DFT results

Compound  Space group  Functional  Net moment [μB/atom]
PuCdNa2Se4  P2/m  r2SCAN+rVV10  0.00
Mn3N2  R-3c  r2SCAN  0.00
Rh4Ni5Cr4  I4/m  r2SCAN  0.00
PuTl3Rb2O6  C2/m  r2SCAN+U  0.00